orthorhombic Hf₈TeSeS₂ (Imm2) by r²SCAN+SOC (remark: doubtful: it includes the strain energy of another functional's geometry) → formation energy referenced to the P6̄m2 phases of Hf₄SeS and Hf₄TeS 13.42 meV per atom